compound; space group; system; method; remark; result
Cs2ClBr; P4/mmm; +3.6% isotropic strain within the (001) plane; LDA; -; cell volume per atom 35.6 Å³ per atom
Hg6S3Se2Te; P3m1; -; MACE-MPA-0 (machine-learned potential); -; bulk modulus B_0 41 GPa
SrCa6Cd; P4/mmm; -; PET-OMat-S (machine-learned potential); doubtful: it relaxed to a cell whose proportions differ from the given one's by over 8%; cell volume per atom 39.6 Å³ per atom
InGa2AlO6; R3; -1.5% (0001) biaxial strain, out-of-plane dimension fixed; WC; doubtful; hole conductivity effective mass (directional harmonic mean) 1.440 m₀
La2Au2GeIn; P3m1; +2% uniaxial deformation along [1-100]; PBE; -; "electronic DOS in a window of about ±0.2 eV centered on the Fermi energy 0.668 states/eV per atom; elastic strain energy 1.647 meV per atom; σ (uniaxial, tension positive) 0.934 GPa"
CdZnO2; P3m1; -1.2% biaxial strain in the (0001) plane; PBE; -; "elastic strain energy 2.261 meV per atom; mean in-plane stress σ_∥ (positive = tensile) -1.909 GPa"
NaBiF4 (sodium bismuth fluoride); R-3m; -; PBE+D3; -; hole conductivity effective mass (directional harmonic mean) 3.266 m₀
Cd2MgSe3; I-4m2; -; HSE06; -; calculated E_g 2.19 eV
Ta2W3CN4; Amm2; -0.5% uniaxial deformation along [001]; revPBE; -; electronic DOS in a window of about ±0.2 eV centered on the Fermi energy 0.326 states/eV per atom
Lu4Mn13C4; Cmmm; -; PBE; -; net magnetic moment μ 0.81 μ_B/atom
AuPd9In2; Cmmm; at p = 6 GPa; r2SCAN; doubtful; electronic DOS in a window of about ±0.4 eV centered on the Fermi energy 0.701 states/eV per atom
MgHgSe2; Pm; +1% isotropic strain within the (001) plane; LDA; -; hole conductivity effective mass (directional harmonic mean) 0.461 m₀
Pb2ZrTiO6; Pmm2; -2% uniaxial strain along [001]; LDA; doubtful; hole conductivity effective mass (directional harmonic mean) 0.529 m₀
CdS (cadmium sulfide); -; nanosheet; WC; -; conduction band minimum below the vacuum level 4.47 eV
Nb6InSn; Pm-3; -; PBEsol; doubtful: it includes the strain energy of another functional's geometry; formation energy from the elements -0.11 eV atom⁻¹
SrAl2HfO6; Imm2; -; r2SCAN; -; hole conductivity effective mass (directional harmonic mean) 1.259 m₀
Pt2CuZn; Fm-3m; -; LDA; -; mean carrier speed at the Fermi energy 10.09 10⁵ m/s
Zr3Cl4F2; -; sheet, +1.5% uniaxial strain in its plane, at right angles to a shortest lattice vector; HSE06@PBE; -; calculated E_g 1.68 eV
MoRe; P3m1; at p = 16 GPa; PBE; -; "electronic DOS in a window of about ±0.2 eV centered on the Fermi energy 1.093 states/eV per atom; mean carrier speed at the Fermi energy 3.843 10⁵ m/s"
SiGa; I-4m2; at the lattice parameters of SiSn; PBEsol; -; "electronic DOS in a window of about ±0.2 eV centered on the Fermi energy 0.560 states/eV per atom; mean carrier speed at the Fermi energy 9.740 10⁵ m/s"
GaAlBi2; R3m; -; MACE-MPA-0 (machine-learned potential); -; formation energy from the elements 0.04 eV atom⁻¹
TaCoNiSi2; I-4m2; -; r2SCAN+rVV10; -; cell volume per atom 12.5 Å³ per atom
rutile tantalum dioxide; -; +0.75% [001]/[100] shear strain; PBEsol; -; "electronic DOS in a window of about ±0.2 eV centered on the Fermi energy 0.396 states/eV per atom; elastic strain energy 0.211 meV per atom; shear stress σ_s 0.772 GPa"
Al6As5Sb; Cm; -; GFN1-xTB (tight binding); without LO-TO splitting; highest-frequency Γ mode without LO–TO splitting 377 cm⁻¹